formula  space group  system  functional  result
PbTi3O7  P21/m  -  HSE06, of the electrons alone, at long wavelengths  real part of the refractive index 2.313; birefringence δ 0.075
orthorhombic cadmium oxide (CdO₂)  Pbca, orthorhombic  -  DFT (r2SCAN)  D_calc 6.35 g/cm³; E_coh per atom 2.91 eV atom⁻¹
ZnPo  F-43m  (211) surface  r2SCAN+rVV10  surface formation energy 0.5 J/m²
trigonal platinum gallium vanadium telluride (PtGa₂V₂Te₇)  P3m1, trigonal  -  r2SCAN+D4  V/N 27 Å³/atom